compound & functional & remark & result \\
\hline
β-(Al$_{0.375}$Ga$_{0.625}$)$_{2}$O$_{3}$/β-AlIn$_{0.5}$Ga$_{0.5}$O$_{3}$ heterostructure (substrate: β-Ga$_{2}$O$_{3}$(001)) & a dielectric-dependent hybrid with spin–orbit coupling & this method failed a lab check: barrier for holes & hole barrier from the first layer into the second -0.116 eV \\
β-Ga$_{2}$O$_{3}$/β-Al$_{0.5}$In$_{0.25}$Ga$_{1.25}$O$_{3}$ heterostructure (substrate: β-Al$_{0.5}$In$_{0.25}$Ga$_{1.25}$O$_{3}$(010)) & a dielectric-dependent hybrid with spin–orbit coupling & this method failed a lab check: barrier for holes & hole barrier from the first layer into the second -0.092 eV \\
KTa$_{0.5}$Sb$_{0.5}$O$_{3}$/PbHf$_{0.5}$Ti$_{0.5}$O$_{3}$ heterostructure (substrate: SrTiO$_{3}$(001)) & a dielectric-dependent hybrid with spin–orbit coupling & - & hole barrier from the first layer into the second -1.623 eV; calculated first layer's gap 5.484 eV; calculated second layer's gap 3.064 eV \\
AlAsP (37.5% P)/Ge heterostructure (substrate: Ge(110)) & HSE06 with spin–orbit coupling & - & hole barrier from the first layer into the second -1.384 eV; calculated first layer's gap 1.987 eV; calculated second layer's gap 0.716 eV \\
SrZr$_{0.75}$Ti$_{0.25}$O$_{3}$/PbHfO$_{3}$ heterostructure (substrate: SrZr$_{0.75}$Ti$_{0.25}$O$_{3}$(001)) & a dielectric-dependent hybrid with spin–orbit coupling & - & hole barrier from the first layer into the second -1.088 eV; calculated first layer's gap 4.709 eV; calculated second layer's gap 3.499 eV \\
Sr$_{0.5}$Pb$_{0.5}$TiO$_{3}$/KNbO$_{3}$ heterostructure (substrate: NdScO$_{3}$(001)) & a dielectric-dependent hybrid with spin–orbit coupling & - & hole barrier from the first layer into the second 0.784 eV; calculated first layer's gap 2.633 eV; calculated second layer's gap 2.856 eV \\
NaTaO$_{3}$/K$_{0.5}$Na$_{0.5}$NbO$_{3}$ heterostructure (substrate: K$_{0.5}$Na$_{0.5}$NbO$_{3}$(001)) & a dielectric-dependent hybrid with spin–orbit coupling & - & hole barrier from the first layer into the second -0.269 eV; calculated first layer's gap 4.272 eV; calculated second layer's gap 3.067 eV \\
Sr$_{0.5}$Pb$_{0.5}$Zr$_{0.5}$Hf$_{0.5}$O$_{3}$/CaZr$_{0.75}$Sn$_{0.25}$O$_{3}$ heterostructure (substrate: Sr$_{0.5}$Pb$_{0.5}$Zr$_{0.5}$Hf$_{0.5}$O$_{3}$(001)) & a dielectric-dependent hybrid with spin–orbit coupling & - & hole barrier from the first layer into the second 1.248 eV; calculated first layer's gap 4.353 eV; calculated second layer's gap 6.159 eV \\
β-Al1.25In0.25Ga0.5O3/β-Al1.5In0.25Ga0.25O3 on β-Ga2O3(010) & a dielectric-dependent hybrid with spin–orbit coupling & this method failed a lab check: barrier for holes & hole barrier from the first layer into the second 0.047 eV \\
Al0.125Ga0.875N/GaN on Mg0.0625Zn0.9375O(0001) & HSE06 with spin–orbit coupling & this method failed a lab check: barrier for holes & hole barrier from the first layer into the second -0.091 eV \\
KTa0.25Nb0.75O3/LaGaO3 on SrTiO3(001) & a dielectric-dependent hybrid with spin–orbit coupling & - & hole barrier from the first layer into the second 0.048 eV; calculated first layer's gap 3.118 eV; calculated second layer's gap 5.777 eV \\
SrSnO$_{3}$/SrZrO$_{3}$ heterostructure (substrate: SrZrO$_{3}$(001)) & a dielectric-dependent hybrid with spin–orbit coupling & - & hole barrier from the first layer into the second -0.069 eV; calculated first layer's gap 4.023 eV; calculated second layer's gap 5.925 eV \\